Calculated properties

formula & case & functional & ¹¹⁵In nuclear quadrupole coupling constant [MHz] & η_EFG & integrated spin magnetization in the atom's Voronoi volume [electrons] & s-orbital spin population in the atom's PAW sphere [electrons] & p contribution to the site's PAW-sphere spin magnetisation [electrons] & integrated d spin density inside the atomic PAW sphere [electrons] \\
\hline
c-In2O3 & N–N defect pair (N_O–N_O), charge +2, spin 1, about C2 symmetry, nucleus: In with 5 O at 2.13 to 2.17 Å and 1 N at 2.43 Å, 2.43 Å from the atom with the most spin, mean of 2 alike & HSE06 & 165 & 0.46 & 0.031 & 0.009 & 0.013 & 0.008 \\